Simulation summary

Calculations on Si(111) with an overlayer of F with GGA-PBEsol yield an energy of grafting of -0.795 eV per site.